Simulation summary

Crystal & Space group & Case & Theory & Result \\
\hline
tungsten phosphide (WP) & P$\bar{6}$m2 & - & r2SCAN & near-Fermi-level density of states (DOS, window half-width ≈ 0.2 eV) 0.388 states/eV per atom; average electron speed at the Fermi level 6.638 10⁵ m/s \\
hafnium zirconium titanium nitride (HfZrTi$_{2}$N$_{4}$) & Pmmm & (010)-plane biaxial strain: +1.6% & r2SCAN & near-Fermi-level density of states (DOS, window half-width ≈ 0.2 eV) 0.416 states/eV per atom; mean in-plane stress (negative in compression) 8.885 GPa \\
Ruddlesden-Popper MoO$_{4}$Sr$_{2}$ & - & +1.6% equibiaxial strain in (100), other strain components zero & PBE & near-Fermi-level density of states (DOS, window half-width ≈ 0.2 eV) 0.365 states/eV per atom \\
intermetallic KHg & P$\bar{1}$ & - & PBE & near-Fermi-level density of states (DOS, window half-width ≈ 0.2 eV) 0.462 states/eV per atom \\
CoPd2Fe & Cm & - & PBE & near-Fermi-level density of states (DOS, window half-width ≈ 0.2 eV) 0.827 states/eV per atom; average electron speed at the Fermi level 3.076 10⁵ m/s; spin polarisation of the electronic states near the Fermi level -67.40 %; highest spin magnetic moment among all atomic sites 2.995 μB \\
tin phosphide (Sn$_{3}$P$_{2}$) & Pn$\bar{3}$m & - & r2SCAN & near-Fermi-level density of states (DOS, window half-width ≈ 0.2 eV) 0.323 states/eV per atom \\
intermetallic LiPt$_{6}$Pd & P4/mmm & -3% [001] uniaxial strain & rSCAN & near-Fermi-level density of states (DOS, window half-width ≈ 0.2 eV) 0.978 states/eV per atom \\
indium copper oxide (InCu$_{3}$O$_{2}$) & R$\bar{3}$m & at p = 2.5 GPa & PBE & near-Fermi-level density of states (DOS, window half-width ≈ 0.2 eV) 0.093 states/eV per atom \\
Mn$_{2}$ReCSn & No. 123 & +1% biaxial strain in the (001) plane, other dimensions held & SCAN & near-Fermi-level density of states (DOS, window half-width ≈ 0.2 eV) 0.595 states/eV per atom; spin polarisation of the electronic states near the Fermi level -66.61 %; highest spin magnetic moment among all atomic sites 2.877 μB \\
TiNb2TaC4 & P2/m & +1.6% biaxial strain in the (010) plane, other dimensions held & r2SCAN & near-Fermi-level density of states (DOS, window half-width ≈ 0.2 eV) 0.338 states/eV per atom; strain energy per atom 12.47 meV per atom; mean in-plane stress (negative in compression) 11.12 GPa \\
hafnium titanium molybdenum silicide (Hf$_{2}$TiMoSi$_{4}$) & Pmmm & - & revPBE & near-Fermi-level density of states (DOS, window half-width ≈ 0.2 eV) 0.601 states/eV per atom \\
iron zinc oxide (FeZnO$_{2}$) & P$\bar{6}$m2 & at the lattice parameters of MnZnO$_{2}$ & r2SCAN & near-Fermi-level density of states (DOS, window half-width ≈ 0.2 eV) 0.788 states/eV per atom; average electron speed at the Fermi level 1.632 10⁵ m/s; spin polarisation of the electronic states near the Fermi level -96.20 %; highest spin magnetic moment among all atomic sites 3.693 μB \\